Simulation summary

* 4H-SiC (P63mc), Rh on C's site, 4H polytype, quasi-cubic (k) C site, charge +1, no free-carrier scattering, 1e20 defects/cm³, averaged over directions: HSE06 (partly with r2SCAN force constants) + T-matrix and Boltzmann transport (remark: the same calculation in r2SCAN missed its lab check on dopants that give free carriers; the defect's scattering is probably a little low; from a small supercell, whose images affect the defect strongly) κL reduction at 300 K 69 %, additional thermal resistivity at 300 K 4.8 m K/kW
* the reaction Ni(iPr-amd)2* → Ni(CH3CH(CH3)NC(CH2)NCH(CH3)CH3)(iPr-amd)* + H* on Ni/Si-terminated NiSi(111) precovered with 2.6 H per nm², 1.54 nm² cell, iPr-amd: N,N'-diisopropylacetamidinate: RPBE//rev-vdW-DF2 (remark: the layer rearranges into a higher form than its reference, and a lower one may exist; it binds differently on the clean surface) difference in gas-referenced transition-state energy between the covered and clean surfaces (covered − clean) 0.47 eV